Calculated properties

Within PBEsol, YLuN2 in P-3m1 (remark: doubtful) is found to have a k (589 nm) of 1.070.

Ga3InPSb3 in Amm2 ((100) biaxial strain, ε = -1.5%) was studied in r²SCAN (remark: doubtful), where its k (589 nm) equals 1.063.

AsC2GaMn4 in P-6m2 was studied in r²SCAN (remark: doubtful: two programs disagree under PBEsol), where its k (589 nm) equals 3.071.

beta-MoSi2 in P6222 was studied in PBEsol (remark: doubtful: two programs disagree under PBEsol), where its k (589 nm) equals 2.916.

Fe3HfSb2Ti in R3m was studied in PBEsol (remark: doubtful: two programs disagree under PBEsol), where its k (589 nm) equals 2.621.

CaCu2As2 in P4/nmm was studied in r²SCAN (remark: doubtful), where its k (589 nm) equals 1.276.

Within rev-vdW-DF2, Pb3CdSe4 in Amm2 (at 3 GPa) (remark: doubtful) is found to have a k (589 nm) of 2.429.

Within r²SCAN, AuBi2FS3 in P21/m (remark: doubtful) is found to have a k (589 nm) of 1.907.